Computed values

According to LAK on r²SCAN geometries, an O atom (bonded to 1 In, 1 Ga and 1 Zn; 3.47 Å from the defect) at interstitial H (charge +1; as a hydroxyl; nearest metals Ga at 2.3 Å, Zn at 2.5 Å, Zn at 2.6 Å, Ga at 2.6 Å and Zn at 2.8 Å) in amorphous InGaZnO4 (cooled at 270 K/ps) (remark: such values missed their lab check; a learned potential made the glass; includes a lasting rearrangement of the glass) has a ¹⁷O quadrupole coupling constant (C_Q) of 4.11 MHz.